DFT results

Calculations on the (0001) facet of MgGa2Se4 (R-3m, no. 166) with r2SCAN+rVV10 yield an E_vac − E_CBM (semilocal DFT) of 4.41 eV and a VBM depth below vacuum (semi-local functional) of 5.30 eV. Calculations on the (001) facet of AgAlP2S6 (C2, no. 5) with r2SCAN+rVV10 yield an E_vac − E_CBM (semilocal DFT) of 3.84 eV and a VBM depth below vacuum (semi-local functional) of 5.93 eV. With r2SCAN+rVV10, we obtain for the (201) facet of Cs2PdCl2F2 (Cmmm, no. 65) an E_vac − E_CBM (semilocal DFT) of 3.97 eV and a VBM depth below vacuum (semi-local functional) of 5.95 eV. With r2SCAN+rVV10, we obtain for the (20-1) facet of GaAlS3 (C2/m, no. 12) an E_vac − E_CBM (semilocal DFT) of 4.71 eV and a VBM depth below vacuum (semi-local functional) of 6.76 eV.